Computed values

HfGeTi2O8 (Pmm2, #25) was studied in rVV10, where its electron effective mass m* equals 0.53 m_0.
GeTeO4 (Cmmm, #65) was studied in GGA-PBEsol, where its electron effective mass m* equals 0.87 m_0.
Within AM05, Ba2ZrSnO6 (P4/mmm, #123) (on the lattice of Pb2ZrSnO6) is found to have an electron effective mass m* of 0.32 m_0.
Ca2Mg4SbBi3 (P3m1, #156) (on the lattice of Ca2Mg4AsBi3) was studied in GGA-PBEsol, where its electron effective mass m* equals 0.30 m_0.